Simulation summary

Q: What does PBEsol give for Bi3NbO7 (#20)?
A: The formation enthalpy is -1.81 eV/atom.

Task: estimate the WC result for defect chalcopyrite mercury indium selenide (remark: doubtful: it includes the strain energy of another functional's geometry).
Answer: formation enthalpy -0.43 eV/atom

Q: What does HSE06+D3(BJ) give for In2SSeTe (Pm) (remark: doubtful: it includes the strain energy of another functional's geometry)?
A: The formation enthalpy is -0.56 eV/atom.

Task: estimate the MS-PBEl result for K2UO4 (Cmmm).
Answer: formation enthalpy -2.55 eV/atom
When K2UO4 (I4/mmm) is measured, the formation enthalpy is -1921.3 kJ/mol (298 K).